DFT results

An O atom (bonded to 3 In; 3.29 Å from the defect) at interstitial H (charge -1; as H on metal; nearest metals In at 1.9 Å, In at 2.0 Å, Ga at 3.2 Å, Ga at 3.3 Å and Ga at 3.4 Å) in amorphous InGaZnO4 was studied in LAK on r²SCAN geometries (remark: such values missed their lab check; a learned potential made the glass; usually not the lowest form at this charge; includes a lasting rearrangement of the glass), where its quadrupole coupling C_Q of ¹⁷O equals 4.48 MHz.